{"formula": "La2S3", "sg": "C2/m", "experiment": "La2S3 (phase not stated): density = 4.92 g/cm³ (293 K)", "xc": "HSE06", "lattice constant a [Å]": 7.375, "lattice constant b [Å]": 12.71, "lattice constant c [Å]": 7.156, "density [g/cm³]": 3.930, "mean distance to the nearest neighbour [Å]": 2.852, "β of the conventional cell [°]": 109.6}